First-principles data

We ran PBEsol on Ca<sub>4</sub>Sn<sub>6</sub>AlZn (P1) and found that its DOS within ~0.4 eV of E<sub>F</sub> is 0.476 states/eV per atom and its ΔE<sub>mix</sub> vs. Cm Ca<sub>2</sub>Sn<sub>3</sub>Al and Cm Ca<sub>2</sub>Sn<sub>3</sub>Zn is 0.042 meV atom⁻¹.
We ran LDA on MgRuO<sub>4</sub> (Pnc2) and found that its DOS within ~0.4 eV of E<sub>F</sub> is 0.595 states/eV per atom.
When V<sub>2</sub>Mn<sub>3</sub> (Fmmm) is calculated with HSE06, the DOS within ~0.4 eV of E<sub>F</sub> is 0.500 states/eV per atom.
We ran AM05 on V<sub>2</sub>Ru<sub>2</sub>Co<sub>3</sub>Pt (Fmmm) and found that its DOS within ~0.4 eV of E<sub>F</sub> is 0.994 states/eV per atom.